Relaxed structures from a DFT study of interstitial Ar in Al7BN8 (Cm)

They can include metastable forms and reference structures, such as a clean host or a free molecule. Learned potentials proposed many of the starting structures, and made any amorphous part.

A periodic cell (Al105ArB15N120, charge -2), relaxed in r2SCAN with forces of up to 0.11 eV/Å left:
241
Lattice="9.7746 -9.1373 5.2844 -9.7746 -9.1373 -5.2844 4.8652 -9.1373 -10.5552" pbc="T T T"
Al -4.889 -16.765 -13.154
Al 0.042 -22.857 -13.118
Al 0.042 -19.784 -13.118
N -1.866 -19.679 -13.086
N -1.836 -16.865 -13.083
Al 0.059 -13.69 -13.146
N 0.799 -21.32 -12.288
N 0.64 -18.268 -12.271
B -2.418 -18.229 -12.253
N -4.238 -15.232 -12.288
Al -2.398 -15.226 -12.269
N 0.789 -15.227 -12.323
N 2.953 -15.28 -10.893
N 2.958 -21.314 -10.67
N -1.885 -18.267 -10.663
N -1.874 -12.185 -10.67
Al -4.901 -15.223 -10.571
N 3.168 -12.168 -10.581
N 3.12 -24.376 -10.519
Al 0.098 -21.321 -10.539
Al 4.855 -21.313 -10.536
Al 0.013 -18.258 -10.541
N 3.107 -18.243 -10.505
N -1.747 -15.224 -10.542
Al 0.137 -15.228 -10.536
Al 4.838 -15.21 -10.524
Al 0.038 -12.187 -10.531
Al 4.852 -9.142 -10.54
Al 2.55 -13.811 -9.807
Al 2.553 -10.518 -9.832
Al -2.397 -16.715 -9.651
Al -2.394 -13.737 -9.655
N 5.628 -13.707 -9.738
N 5.619 -10.647 -9.738
N 5.484 -25.908 -9.635
Al 2.484 -22.874 -9.632
N 5.481 -22.813 -9.629
N 0.593 -19.78 -9.637
Al 2.479 -19.75 -9.627
N 5.477 -19.816 -9.629
N 0.628 -16.761 -9.63
N -4.285 -16.727 -9.648
Al 2.534 -16.699 -9.55
N 5.465 -16.718 -9.614
N -4.269 -13.729 -9.65
N 0.66 -13.684 -9.593
N 0.671 -10.685 -9.6
N 3.45 -14.59 -8.397
N 3.455 -9.669 -8.421
Al 5.078 -13.845 -7.98
Al 5.08 -10.488 -7.984
Al 0.04 -19.826 -7.862
Al 9.829 -19.812 -7.862
Al 0.075 -16.788 -7.858
Al 9.833 -16.745 -7.866
Al -4.807 -13.698 -7.871
Ar 2.842 -12.052 -7.929
Al -4.803 -10.676 -7.87
N 3.03 -22.895 -7.792
Al 4.946 -22.845 -7.847
N 7.918 -22.709 -7.798
N 7.913 -19.923 -7.797
Al 4.938 -19.769 -7.846
N 3.031 -19.716 -7.798
Al 4.821 -16.694 -7.841
N -1.867 -16.643 -7.816
N 7.937 -16.634 -7.796
N -1.873 -13.852 -7.811
Al 0.038 -13.777 -7.812
N 7.911 -13.82 -7.8
N -6.717 -10.789 -7.804
Al 0.078 -10.656 -7.811
N -1.833 -10.543 -7.801
N 2.95 -17.036 -7.693
N 2.995 -7.231 -7.731
N 5.421 -12.168 -7.076
N 0.635 -21.326 -6.995
Al 2.479 -21.302 -6.97
N 5.714 -21.311 -7.006
B 7.341 -21.314 -6.997
N 10.433 -21.32 -6.985
N 0.774 -18.329 -7.008
B 2.443 -18.294 -7.006
Al 7.363 -18.265 -6.982
N 10.568 -18.276 -7.042
N 5.524 -18.245 -7
N 0.593 -15.301 -6.98
N 5.794 -15.265 -6.974
B 7.351 -15.272 -6.97
N -4.074 -15.237 -7.029
B -2.447 -15.239 -7.016
N 10.418 -15.238 -6.986
B -7.285 -12.183 -7.022
N -4.204 -12.187 -7.013
Al -2.367 -12.196 -6.975
Al 7.314 -12.182 -7.002
N -4.051 -9.145 -7.022
B -2.425 -9.145 -7.003
N 0.7 -9.139 -6.986
N 5.793 -9.079 -6.982
Al 2.537 -8.91 -7.042
Al 2.452 -15.086 -6.926
N 0.577 -12.233 -6.812
B 1.949 -12.848 -6.291
N 12.742 -18.203 -5.633
N 2.978 -18.325 -5.353
N -1.936 -15.228 -5.412
N 7.903 -15.247 -5.372
N -6.709 -12.182 -5.444
N -1.905 -9.146 -5.415
N 2.977 -6.056 -5.361
Al 5.007 -21.318 -5.256
Al 0.117 -18.29 -5.263
Al 4.874 -18.279 -5.279
N 8.039 -18.288 -5.258
Al 9.915 -18.282 -5.257
Al -0.036 -15.255 -5.273
Al 5.031 -15.256 -5.251
Al 9.796 -15.251 -5.254
Al -4.839 -12.184 -5.291
Al 4.807 -12.203 -5.307
N 7.987 -12.186 -5.28
N -6.61 -9.116 -5.273
Al -4.751 -9.126 -5.271
Al -0.005 -9.132 -5.277
N 3.122 -9.136 -5.291
Al 5.009 -9.138 -5.271
Al 0.122 -6.081 -5.262
N 3.132 -21.323 -5.245
N 3.181 -15.307 -5.203
N -1.875 -12.185 -5.193
N 2.872 -12.199 -5.181
Al -0.05 -12.18 -5.088
N 0.607 -19.834 -4.365
Al 2.488 -19.844 -4.352
N 5.516 -19.779 -4.359
Al 7.392 -19.774 -4.366
Al -2.4 -16.786 -4.405
Al 2.496 -16.773 -4.366
Al 7.4 -16.802 -4.358
N 0.611 -16.745 -4.359
N 5.488 -13.68 -4.378
Al 7.369 -13.682 -4.384
N 10.375 -13.728 -4.352
N 5.463 -10.702 -4.385
Al 7.356 -10.695 -4.386
Al -7.186 -10.641 -4.414
Al -7.279 -7.651 -4.362
N -4.262 -7.584 -4.376
Al -2.388 -7.587 -4.4
N 0.616 -7.634 -4.367
Al 2.498 -7.626 -4.372
N 0.61 -4.54 -4.364
Al 2.489 -4.528 -4.351
N 5.53 -16.799 -4.344
N 10.427 -16.754 -4.342
Al 12.335 -16.785 -4.316
N 0.544 -13.763 -4.302
Al 2.455 -13.85 -4.322
N -4.3 -13.701 -4.348
Al -2.432 -13.706 -4.331
N -4.294 -10.669 -4.347
Al -2.427 -10.664 -4.329
N 0.555 -10.615 -4.309
Al 2.438 -10.585 -4.326
N -1.848 -16.838 -2.598
Al 0.071 -16.768 -2.586
Al 4.956 -16.751 -2.583
Al 9.865 -16.757 -2.573
Al 4.943 -13.73 -2.597
Al 9.819 -13.687 -2.579
Al 4.936 -10.652 -2.597
Al -4.801 -7.622 -2.595
Al 0.069 -7.599 -2.584
Al 4.949 -7.63 -2.587
N -1.846 -7.524 -2.589
N -1.841 -4.68 -2.588
Al 0.075 -4.584 -2.588
N 7.946 -16.887 -2.515
N 3.042 -16.641 -2.509
N 3.023 -13.865 -2.486
Al 0.047 -13.713 -2.527
N -1.864 -13.582 -2.495
N 7.902 -13.58 -2.54
N -1.861 -10.778 -2.494
N 7.893 -10.801 -2.543
Al 0.048 -10.652 -2.529
N 3.017 -10.516 -2.501
N 3.034 -7.743 -2.526
N 3.055 -4.446 -2.521
N 5.681 -12.189 -1.754
B -2.421 -6.128 -1.784
Al -2.358 -3.042 -1.752
N 0.856 -3.045 -1.78
N 0.662 -18.275 -1.724
Al 2.497 -18.281 -1.701
Al -2.383 -15.244 -1.692
N 0.819 -15.242 -1.718
B 2.458 -15.237 -1.7
N 5.546 -15.235 -1.725
Al 7.388 -15.233 -1.719
N 10.56 -15.194 -1.727
B 12.228 -15.139 -1.726
B -2.44 -12.181 -1.697
N 0.646 -12.183 -1.702
Al 2.488 -12.19 -1.707
B 7.321 -12.187 -1.743
Al -2.385 -9.115 -1.68
N 0.813 -9.124 -1.713
B 2.446 -9.135 -1.7
N 5.531 -9.147 -1.726
Al 7.374 -9.147 -1.722
N 0.656 -6.095 -1.717
Al 2.493 -6.093 -1.703
N 7.853 -12.186 -0.155
N 2.984 -15.232 -0.103
N 2.973 -9.133 -0.109
Al 0.128 -15.231 0.035
Al 4.881 -15.23 -0.005
N 8.019 -15.229 0.006
N 3.124 -12.181 0.021
Al 5 -12.186 0.007
Al 9.756 -12.186 0.002
Al 0.113 -9.117 0.048
Al 4.87 -9.142 -0.005
N 8.011 -9.143 0.001
N 3.159 -6.12 0.01
Al 5.02 -6.111 0.013
Al 0.204 -3.043 -0.023
Al 2.496 -13.673 0.917
N 5.494 -13.727 0.907
Al 7.376 -13.733 0.884
Al 2.489 -10.689 0.916
N 5.49 -10.644 0.907
Al 7.373 -10.636 0.88
N 5.502 -7.654 0.909
Al 2.475 -7.575 0.931
Al 2.592 -4.59 0.869
Al 9.849 -10.647 2.692
N 7.933 -10.543 2.691
B 7.358 -9.092 3.481

A periodic cell (Al105ArB15N120, charge -1, atomic moments summing to 0.6 μB), relaxed in r2SCAN with forces of up to 0.11 eV/Å left:
241
Lattice="9.7746 -9.1373 5.2844 -9.7746 -9.1373 -5.2844 4.8652 -9.1373 -10.5552" pbc="T T T"
Al -4.886 -16.76 -13.151
Al 0.036 -22.86 -13.115
Al 0.037 -19.785 -13.115
N -1.87 -19.679 -13.084
N -1.836 -16.864 -13.079
Al 0.064 -16.758 -13.146
Al 0.062 -13.691 -13.142
N 0.797 -21.323 -12.287
N 0.639 -18.268 -12.267
B -2.419 -18.226 -12.252
N -4.237 -15.231 -12.283
Al -2.398 -15.226 -12.265
N 0.797 -15.227 -12.316
N 2.966 -15.286 -10.877
N 2.959 -21.32 -10.672
N -1.885 -18.264 -10.658
N -1.875 -12.185 -10.669
Al -4.899 -15.222 -10.567
N 3.164 -12.173 -10.562
N 3.12 -24.376 -10.52
Al 0.094 -21.323 -10.538
Al 4.856 -21.319 -10.535
Al 0.01 -18.26 -10.539
N 3.114 -18.264 -10.518
N -1.745 -15.223 -10.537
Al 0.135 -15.226 -10.537
Al 4.857 -15.218 -10.547
Al 0.034 -12.184 -10.533
Al 4.856 -9.143 -10.544
Al 2.548 -13.817 -9.797
Al 2.552 -10.516 -9.831
Al -2.393 -13.734 -9.654
N 5.612 -13.718 -9.733
N 5.619 -10.647 -9.739
N 5.481 -25.909 -9.634
Al 2.48 -22.877 -9.633
N 5.482 -22.816 -9.628
N 0.593 -19.781 -9.636
Al 2.477 -19.764 -9.633
N 5.48 -19.822 -9.627
N 0.636 -16.759 -9.626
N -4.281 -16.726 -9.643
Al -2.396 -16.712 -9.647
Al 2.536 -16.732 -9.599
N 5.468 -16.723 -9.624
N -4.266 -13.73 -9.645
N 0.658 -13.681 -9.595
N 0.669 -10.685 -9.597
N 3.448 -9.693 -8.407
N 3.406 -14.537 -8.336
Al 5.069 -13.851 -7.972
Al 5.085 -10.485 -7.985
Al 0.041 -19.822 -7.862
Al 9.834 -19.814 -7.86
Al 0.073 -16.772 -7.857
Al 4.882 -16.736 -7.851
Al 9.834 -16.748 -7.865
Al -4.809 -13.698 -7.868
Ar 2.835 -12.064 -7.899
Al -4.807 -10.675 -7.866
N 3.029 -22.898 -7.794
Al 4.945 -22.849 -7.846
N 7.92 -22.712 -7.795
N 7.918 -19.929 -7.796
Al 4.944 -19.786 -7.846
N 3.03 -19.72 -7.796
N -1.853 -16.632 -7.807
N 7.934 -16.639 -7.795
N -1.859 -13.845 -7.804
Al 0.037 -13.776 -7.827
N 7.903 -13.825 -7.799
N -6.718 -10.787 -7.806
Al 0.062 -10.631 -7.821
N -1.836 -10.544 -7.798
N 2.985 -17.075 -7.727
N 2.996 -7.234 -7.734
N 5.418 -12.169 -7.076
N 0.635 -21.322 -6.996
Al 2.477 -21.31 -6.969
N 5.716 -21.318 -7.003
B 7.343 -21.32 -6.996
N 10.436 -21.32 -6.981
N 0.785 -18.317 -7.013
B 2.454 -18.333 -7.015
N 5.536 -18.268 -6.995
Al 7.376 -18.277 -6.978
N 10.568 -18.278 -7.038
Al 2.51 -15.365 -7.003
N 0.655 -15.269 -6.978
N 5.788 -15.277 -6.978
B 7.352 -15.275 -6.969
N -4.066 -15.235 -7.023
B -2.443 -15.236 -7.006
N 10.414 -15.24 -6.983
B -7.289 -12.185 -7.02
N -4.21 -12.187 -7.011
Al -2.378 -12.193 -6.974
Al 7.314 -12.182 -7.002
N -4.054 -9.142 -7.02
B -2.43 -9.139 -6.998
N 0.698 -9.135 -6.982
N 5.793 -9.076 -6.979
Al 2.537 -8.91 -7.041
N 0.578 -12.221 -6.783
B 1.916 -12.617 -6.238
N 12.744 -18.203 -5.628
N 2.982 -18.315 -5.364
N -1.92 -15.226 -5.412
N 7.895 -15.247 -5.372
N -6.717 -12.186 -5.443
N -1.908 -9.145 -5.412
N 2.979 -6.055 -5.363
Al 5.009 -21.321 -5.253
Al 0.121 -18.289 -5.263
Al 4.879 -18.286 -5.277
N 8.035 -18.288 -5.252
Al 9.912 -18.28 -5.255
Al 9.792 -15.251 -5.252
Al -0.022 -15.249 -5.27
Al 5.02 -15.247 -5.26
Al -4.846 -12.187 -5.288
Al 4.832 -12.195 -5.307
N 7.981 -12.186 -5.277
N -6.613 -9.113 -5.275
Al -4.755 -9.122 -5.268
Al -0.009 -9.127 -5.274
N 3.124 -9.138 -5.287
Al 5.012 -9.134 -5.269
Al 0.124 -6.079 -5.262
N 3.134 -21.321 -5.247
N 3.142 -15.266 -5.248
N -1.889 -12.185 -5.19
N 2.869 -12.196 -5.169
Al -0.083 -12.176 -5.052
N 0.611 -19.831 -4.367
Al 2.49 -19.841 -4.353
N 5.515 -19.78 -4.356
Al 7.389 -19.776 -4.364
Al -2.397 -16.785 -4.403
Al 2.499 -16.763 -4.363
Al 7.39 -16.8 -4.358
N 0.618 -16.739 -4.363
N 5.475 -13.679 -4.377
Al 7.367 -13.682 -4.381
N 10.37 -13.729 -4.351
N 5.463 -10.7 -4.381
Al 7.359 -10.692 -4.382
Al -7.186 -10.64 -4.416
Al -7.282 -7.652 -4.36
N -4.263 -7.583 -4.371
Al -2.39 -7.584 -4.396
N 0.619 -7.633 -4.369
Al 2.5 -7.621 -4.372
N 0.611 -4.537 -4.367
Al 2.49 -4.526 -4.352
N 5.51 -16.79 -4.35
N 10.425 -16.754 -4.34
Al 12.331 -16.781 -4.319
N 0.557 -13.755 -4.302
Al 2.453 -13.846 -4.276
N -4.306 -13.705 -4.345
Al -2.442 -13.711 -4.328
N -4.303 -10.668 -4.345
Al -2.44 -10.66 -4.328
N 0.557 -10.613 -4.304
Al 2.438 -10.561 -4.299
N -1.847 -16.839 -2.596
Al 0.07 -16.767 -2.587
Al 9.861 -16.751 -2.572
Al 4.958 -16.748 -2.579
Al 4.953 -13.725 -2.587
Al 9.816 -13.685 -2.578
Al 4.944 -10.65 -2.59
Al 0.071 -7.602 -2.588
Al 4.953 -7.628 -2.583
N -1.844 -7.525 -2.584
N -1.839 -4.684 -2.577
Al 0.078 -4.582 -2.592
N 7.939 -16.886 -2.515
N 3.044 -16.631 -2.516
N 3.032 -13.859 -2.477
Al 0.044 -13.714 -2.521
N -1.863 -13.585 -2.497
N 7.899 -13.578 -2.538
N -1.862 -10.783 -2.498
N 7.896 -10.796 -2.539
Al 0.046 -10.652 -2.523
N 3.024 -10.517 -2.493
N 3.038 -7.745 -2.525
N 3.054 -4.446 -2.523
B -2.415 -6.129 -1.779
N 0.853 -3.047 -1.777
N 0.663 -18.272 -1.728
Al 2.498 -18.279 -1.704
Al -2.386 -15.246 -1.691
N 0.822 -15.241 -1.718
B 2.458 -15.239 -1.688
N 5.546 -15.233 -1.72
Al 7.389 -15.231 -1.713
N 10.559 -15.192 -1.728
B 12.229 -15.14 -1.729
B -2.442 -12.184 -1.697
N 0.648 -12.183 -1.701
Al 2.49 -12.186 -1.695
N 5.684 -12.186 -1.748
B 7.323 -12.186 -1.736
Al -2.387 -9.123 -1.69
N 0.818 -9.126 -1.716
B 2.451 -9.132 -1.695
N 5.537 -9.143 -1.723
Al 7.38 -9.144 -1.716
N 0.662 -6.096 -1.73
Al 2.498 -6.093 -1.708
Al -2.356 -3.044 -1.742
N 7.854 -12.185 -0.151
N 2.983 -15.233 -0.104
N 2.976 -9.135 -0.108
Al 0.127 -15.232 0.037
Al 4.882 -15.229 -0.001
N 8.021 -15.228 0.01
N 3.128 -12.183 0.026
Al 5.004 -12.186 0.013
Al 9.758 -12.184 0.002
Al 0.121 -9.129 0.041
Al 4.875 -9.143 -0.003
N 8.017 -9.142 0.004
N 3.155 -6.12 0.008
Al 5.014 -6.112 0.016
Al 0.202 -3.045 -0.018
Al 2.497 -13.675 0.921
N 5.496 -13.727 0.912
Al 7.379 -13.734 0.89
Al 2.494 -10.692 0.921
N 5.494 -10.643 0.909
Al 7.377 -10.636 0.884
N 5.504 -7.652 0.911
Al 2.484 -7.579 0.926
Al 2.582 -4.593 0.871
Al 9.852 -10.648 2.692
N 7.936 -10.546 2.697
B 7.36 -9.094 3.485

A periodic cell (Al105ArB15N120, charge +1, atomic moments summing to 0.8 μB), relaxed in r2SCAN with forces of up to 0.15 eV/Å left:
241
Lattice="9.7746 -9.1373 5.2844 -9.7746 -9.1373 -5.2844 4.8652 -9.1373 -10.5552" pbc="T T T"
Al -4.842 -16.676 -13.153
Al 0.031 -22.855 -13.137
Al 0.036 -19.789 -13.142
N -1.891 -19.685 -13.112
N -1.825 -16.843 -13.067
Al 0.084 -16.751 -13.138
Al 0.066 -13.68 -13.132
N 0.787 -21.32 -12.302
N 0.637 -18.279 -12.279
N -4.224 -15.18 -12.276
Al -2.388 -15.195 -12.261
N 0.816 -15.216 -12.288
B -2.407 -18.152 -12.226
N 2.958 -21.307 -10.691
N -1.897 -18.257 -10.667
N 2.961 -15.212 -10.658
N -1.891 -12.174 -10.67
N 3.122 -24.328 -10.559
Al 4.858 -21.315 -10.555
Al -0.005 -18.274 -10.555
Al -4.903 -15.209 -10.566
Al 4.858 -15.232 -10.554
Al 0.095 -21.32 -10.548
N 3.114 -18.274 -10.541
N -1.756 -15.221 -10.534
Al 0.119 -15.229 -10.535
Al 0.007 -12.171 -10.54
N 3.131 -12.123 -10.475
Al 2.521 -10.453 -9.914
N 5.623 -10.63 -9.759
Al 2.473 -22.848 -9.652
Al -2.405 -13.73 -9.656
N 5.494 -25.903 -9.635
N 5.487 -22.805 -9.632
N 0.591 -19.779 -9.642
Al 2.473 -19.765 -9.649
N 5.477 -19.82 -9.633
N 0.605 -16.776 -9.634
Al 2.483 -16.79 -9.644
N -4.297 -16.72 -9.645
Al -2.411 -16.706 -9.646
N 5.47 -16.729 -9.634
N -4.276 -13.722 -9.644
N 0.597 -13.68 -9.609
Al 2.468 -13.674 -9.618
N 5.451 -13.731 -9.615
N 0.678 -10.662 -9.619
N 3.494 -9.509 -8.499
Al 5.303 -10.433 -7.987
Al 4.948 -22.813 -7.854
Al 0.041 -19.824 -7.869
Al 4.948 -19.779 -7.853
Al 9.838 -19.804 -7.865
Al 0.034 -16.798 -7.865
Al 4.953 -16.776 -7.853
Al 9.805 -16.733 -7.873
Al -0.008 -13.837 -7.858
Al -4.822 -13.701 -7.871
Al -4.813 -10.681 -7.857
N 3.025 -22.868 -7.805
N 7.927 -22.694 -7.795
N 7.92 -19.919 -7.801
N 3.027 -19.667 -7.801
N 3.037 -16.955 -7.802
N -1.877 -16.647 -7.811
N 7.892 -16.623 -7.8
N -1.888 -13.866 -7.807
N 7.88 -13.833 -7.794
Al 4.941 -13.707 -7.83
N -6.728 -10.797 -7.797
Al 0.083 -10.683 -7.847
N -1.811 -10.572 -7.799
N 3.027 -7.181 -7.799
N 2.967 -13.782 -7.682
Ar 2.89 -11.271 -7.563
N 0.635 -21.318 -6.997
Al 2.473 -21.28 -6.97
N 5.713 -21.298 -7.005
B 7.342 -21.304 -7.001
N 10.435 -21.306 -6.973
N 0.807 -18.309 -7.022
B 2.454 -18.324 -7.018
N 5.543 -18.276 -6.981
Al 7.382 -18.28 -6.976
N 10.56 -18.256 -7.042
N 0.622 -15.314 -6.975
N -4.092 -15.241 -7.023
B -2.466 -15.245 -7.003
N 5.684 -15.229 -6.998
B 7.319 -15.242 -6.991
N 10.399 -15.231 -6.999
B -7.308 -12.206 -7.012
N -4.22 -12.195 -7.006
Al -2.388 -12.209 -6.983
Al 7.345 -12.182 -6.996
N 5.458 -12.088 -7.049
N -4.039 -9.151 -7.021
N 0.712 -9.151 -7.023
B -2.422 -9.137 -6.991
N 5.801 -9 -6.969
Al 2.518 -8.77 -7.038
Al 2.455 -15.428 -6.925
N 0.744 -12.393 -6.904
B 2.221 -12.824 -6.65
N 12.755 -18.134 -5.641
N 2.981 -18.31 -5.393
N -1.937 -15.239 -5.421
N 7.857 -15.24 -5.397
N -6.762 -12.225 -5.427
N -1.892 -9.147 -5.409
N 2.973 -6.066 -5.38
N 3.131 -21.32 -5.252
Al 5.007 -21.315 -5.255
Al 0.114 -18.301 -5.265
Al 4.878 -18.289 -5.267
Al 9.888 -18.257 -5.266
Al -0.044 -15.282 -5.263
Al 9.76 -15.229 -5.278
N 2.907 -12.389 -5.296
Al -4.873 -12.208 -5.292
Al 4.858 -12.217 -5.284
N 7.982 -12.186 -5.272
Al 0.008 -9.152 -5.296
N 3.126 -9.166 -5.333
N -6.595 -9.116 -5.274
Al -4.731 -9.13 -5.267
Al 5.013 -9.128 -5.265
Al 0.131 -6.087 -5.263
N 8.023 -18.283 -5.247
N 3.111 -15.307 -5.214
Al 4.991 -15.26 -5.241
N -1.799 -12.203 -5.239
Al 0.046 -12.248 -5.169
N 0.611 -19.839 -4.364
Al 2.488 -19.845 -4.354
Al 7.381 -19.774 -4.357
Al -2.426 -16.791 -4.419
N 0.608 -16.763 -4.358
Al 7.377 -16.793 -4.36
N 10.4 -16.726 -4.358
Al 12.286 -16.684 -4.383
N -4.295 -13.703 -4.358
Al -2.424 -13.7 -4.359
N 5.482 -13.699 -4.369
Al 7.366 -13.685 -4.373
N 10.362 -13.725 -4.362
N -4.288 -10.693 -4.367
Al -2.407 -10.695 -4.365
N 0.596 -10.665 -4.376
Al 2.465 -10.662 -4.384
N 5.455 -10.7 -4.384
Al 7.356 -10.693 -4.382
Al -7.168 -10.649 -4.446
N 0.619 -7.654 -4.376
Al -7.259 -7.649 -4.359
N -4.25 -7.589 -4.361
Al -2.375 -7.582 -4.369
Al 2.503 -7.647 -4.372
N 0.603 -4.544 -4.356
Al 2.485 -4.53 -4.358
N 5.507 -19.778 -4.345
Al 2.483 -16.794 -4.33
N 5.502 -16.794 -4.347
N 0.569 -13.801 -4.31
Al 2.447 -13.887 -4.235
N -1.865 -16.834 -2.612
Al 0.06 -16.768 -2.59
Al 4.965 -16.755 -2.569
Al 9.838 -16.752 -2.588
Al 4.961 -13.735 -2.574
Al 9.816 -13.681 -2.584
Al 0.064 -10.677 -2.581
Al 4.937 -10.665 -2.592
N 3.022 -10.557 -2.551
Al 0.072 -7.608 -2.59
Al 4.944 -7.636 -2.583
Al 0.074 -4.586 -2.581
N 7.936 -16.889 -2.515
N 3.051 -16.646 -2.503
N 3.042 -13.874 -2.462
Al 0.038 -13.717 -2.54
N -1.869 -13.573 -2.522
N 7.902 -13.584 -2.533
N -1.85 -10.784 -2.531
N 7.897 -10.798 -2.543
N 3.028 -7.757 -2.532
N -1.843 -7.487 -2.52
N -1.844 -4.69 -2.508
N 3.037 -4.45 -2.522
B 12.226 -15.094 -1.753
N 0.67 -18.273 -1.741
Al 2.504 -18.284 -1.7
Al -2.401 -15.222 -1.723
N 0.822 -15.245 -1.722
B 2.461 -15.246 -1.681
N 5.552 -15.242 -1.71
Al 7.392 -15.233 -1.698
N 10.566 -15.197 -1.739
B -2.44 -12.184 -1.724
N 0.65 -12.191 -1.72
Al 2.491 -12.197 -1.7
N 5.69 -12.194 -1.747
B 7.323 -12.196 -1.73
N 5.523 -9.155 -1.731
Al 7.362 -9.159 -1.718
Al -2.386 -9.14 -1.711
N 0.814 -9.145 -1.746
B 2.438 -9.143 -1.726
B -2.429 -6.077 -1.719
N 0.654 -6.1 -1.716
Al 2.493 -6.099 -1.712
N 0.826 -3.061 -1.745
Al -2.362 -3.036 -1.701
N 2.989 -15.236 -0.099
N 7.855 -12.194 -0.139
N 2.965 -9.147 -0.134
Al 0.011 -18.252 -0.023
Al 0.133 -15.215 0.027
Al 4.891 -15.232 0.009
N 8.029 -15.228 0.029
N 3.135 -12.184 0.019
Al 5.012 -12.19 0.017
Al 9.755 -12.191 0.002
Al 4.865 -9.153 -0.013
Al 0.125 -9.14 0.016
N 8.01 -9.15 0
N 3.113 -6.102 0.019
Al 4.987 -6.103 0.015
Al 0.163 -3.04 0.014
Al 2.503 -13.671 0.919
N 5.503 -13.731 0.927
Al 7.384 -13.738 0.917
Al 2.494 -10.698 0.912
N 5.496 -10.642 0.909
Al 7.378 -10.642 0.894
N 5.47 -7.652 0.902
Al 2.485 -7.592 0.906
Al 2.487 -4.611 0.912
Al 9.851 -10.654 2.694
N 7.936 -10.549 2.718
B 7.35 -9.04 3.464
